crystal; symmetry; case; theory; remark; isotropic ⁶³Cu hyperfine coupling a [MHz]
rutile GeO2; P42/mnm; Cu on Ge's site, charge 0, spin 3/2, about Cs symmetry, nucleus: Cu with 6 O at 1.90 to 1.98 Å, part of the defect and with the most spin; DD-PBE0 on HSE06 geometries; "transition-metal guests' couplings missed their lab check; much of the isotropic part may be the PAW potential's error; the orbital term is left out, and may be large"; -198